Q: What does LAK give for PrTiO<sub>2</sub>S (space group P4/mmm) (remark: not the ground state)?
A: The DOS near E<sub>F</sub> (about ±0.2 eV) is 0.796 states/eV per atom, the spin polarisation of the electronic states near the Fermi level is 68.01 % and the maximum site-projected spin moment is 2.181 μB.

Task: estimate the DFT (PBE) result for CdZn<sub>3</sub>O<sub>4</sub> (space group P-4m2) (remark: doubtful: the gap is so narrow that the bands may be inverted).
Answer: conduction-band effective mass 0.06 m_e